## Ru(hfac)(CO) adsorbed on Ru(0001), hfac: hexafluoroacetylacetonate
rev-vdW-DF2 results
shortest Ru(adsorbate)–Ru(surface) bond length: 2.36 Å
shortest C-Ru distance (adsorbate C, surface Ru): 2.00 Å
shortest O-Ru distance (adsorbate O, surface Ru): 2.16 Å
Ru–C bond length in the adsorbate: 2.06 Å
longest intra-adsorbate C-O bond length: 1.39 Å
Ru–O bond length in the adsorbate: 1.97 Å